Computed values

At the transition-state theory on r2SCAN+rVV10 level, the reaction Hf(NMe2)4 → Hf(NMe2)3* + NMe2* (Hf(NMe2)4 = tetrakis(dimethylamido)hafnium) at a full inhibitor layer of butyltrihydroxysilane (bound by Si(nBu)(OH)3 → SiC4H11O3* + ½ H2; 5.4 per nm²) on clean Cu(111) surface (surface cell area 1.48 nm², p = 10 Pa) (remark: not checked against measurements; a surface atom is drawn up, over an unknown barrier; from a constrained structure, not a true saddle; its electronic state is in doubt; the reference layer relaxed to a lower form; with estimated vibrations) shows a lg(A/s⁻¹) for the forward reaction of the adsorbed reactant, T = 250 °C of 9.9 and a log10 of the forward rate constant from the adsorbed state (s⁻¹) at 250 °C of -28.3. According to rev-vdW-DF2//r2SCAN+rVV10, the reaction [C7H5O2]* + MoO2Cl2 → Cl* + [C7H5O2]MoO2Cl at a full inhibitor layer of benzoic acid (bound by PhCOOH + OH* → C7H5O2* + H2O; 3.4 per nm²), less one molecule per cell, on amorphous SiO2 with 4.1 OH per nm² (1.45 nm² cell) (remark: not checked against measurements; one patch of a glass that a learned potential made; the slab has a lower form) has a ΔE_rxn (separated reactants → separated products) of 0.62 eV. According to optB88-vdW//r2SCAN+rVV10, the reaction MoF6 → MoF5* + F* on (-111) facet of monoclinic HfO2 bearing 2.3 terminal and 2.3 bridging hydroxyl (OH) groups per square nanometer (surface cell area 1.31 nm²) (remark: r2SCAN+rVV10 missed its lab check on barriers; a higher saddle may lie on the way; an unconfirmed saddle; includes a rearrangement of the surface; other bonds change too; the adsorbed and transition states count from slightly different forms of the surface; the adsorbed molecule has a nearly broken bond) has a surface reaction barrier starting from the adsorbed state of 0.77 eV. At the transition-state theory on r2SCAN+rVV10 level, the reaction [C6H5N]H* + MoO2(acac)2 → [C6H5N]MoO2(acac)* + Hacac (MoO2(acac)2 = bis(acetylacetonato)dioxomolybdenum) at a full inhibitor layer of aniline (bound by aniline → C6H6N* + ½ H2; 2.7 per nm²) on clean W(110) surface (surface cell area 1.48 nm², p = 10 Pa) (remark: not checked against measurements; from a constrained structure, not a true saddle; with estimated vibrations) shows a lg(r_net / s⁻¹) per site, competing pathways excluded, T = 150 °C of -7.2, a lg(r_net / s⁻¹) per site, competing pathways excluded, T = 250 °C of -3.4 and a lg(r_net / s⁻¹) per site, competing pathways excluded, T = 350 °C of -0.7.